HgRuV₂ in No. 129; r²SCAN; G 39 GPa; Young's modulus E 106 GPa
Th₃La₂Ge₃C in No. 193; r²SCAN; formation energy -0.78 eV/atom